Computed values

Formula & Space group & Theory & Result \\
\hline
C$_8$H$_{11}$Cl$_3$CuN$_4$O$_3$ & P$\bar{1}$, triclinic & r2SCAN+rVV10 & magnetic moment on the copper atom 0.60 Bohr magnetons \\
potassium scandium telluride K$_3$ScTe$_3$ & C2/m, monoclinic & r2SCAN+rVV10 & energy spacing of the two uppermost valence bands 0.04 eV \\
Sc$_8$C$_3$OSe$_3$ & R$\bar{3}$m, rhombohedral & r2SCAN & computed energy band gap 0.0 eV \\
titanium sulfide Ti$_2$S & Pnma, orthorhombic & r2SCAN & Re ε$_r$ at 633 nm wavelength -2.3; imaginary part of the dielectric function at 633 nm 24 \\
Ca$_2$In$_4$Bi$_3$ intermetallic & C2/m, monoclinic & r2SCAN+rVV10 & abs. cross section per particle volume (small sphere in water, 400–700 nm) 11 μm²/μm³; abs. cross section per particle volume (small sphere in water, 700–1350 nm) 3.1 μm²/μm³ \\
C$_2$H$_3$O$_3$PPb & R$\bar{3}$, rhombohedral & r2SCAN+rVV10 & average volume of lead atoms by Bader partitioning 24.4 Å³; average volume of hydrogen atoms by Bader partitioning 7.2 Å³; average volume of carbon atoms by Bader partitioning 14.9 Å³; average volume of phosphorus atoms by Bader partitioning 3.4 Å³; average volume of oxygen atoms by Bader partitioning 15.8 Å³ \\
Sr3CaCoO6 & R-3c & r2SCAN+U shifted to the HSE06 gap & refractive index for 589 nm light polarised normal to the c axis 2.21; real part of the refractive index for E ∥ c at 589 nm 2.26 \\
LiEuBO$_3$ & C2/m, monoclinic & r2SCAN & B–O nearest-neighbor distance 1.38 Å; Li–O nearest-neighbor distance 2.11 Å; Eu–O nearest-neighbor distance 2.54 Å \\